Simulation summary

Crystal; Symmetry; System; Theory; Result; expt.
B2 ruthenium aluminide; -; (110)-oriented surface; the study of adsorption in HSE06+D4 (starting from r2SCAN's structures); "adsorption energy of H by HSE06+D4 -1.05 eV; adsorption energy of CO by HSE06+D4 -2.58 eV; adsorption energy of H less that of CO by HSE06+D4 1.53 eV"; -
Nb5Mo; P4/mmm; -; DFT-r2SCAN; "shear modulus 37 GPa; Young's modulus 105 GPa"; -
Hf2Si (dihafnium silicide); I4/mcm, #140; (110)-oriented surface; DFT (LDA); surface energy 2.76 J/m2; -
Zn3(AsO4)2 (zinc arsenate); P2_1/c, #14; -; DFT-r2SCAN; "density 4.58 g/cm³; energy above competing phases 6 meV/atom; cohesive energy 4.05 eV/atom"; Zn3(AsO4)2 (phase not stated): density = 4.913 g/cm³ (288 K)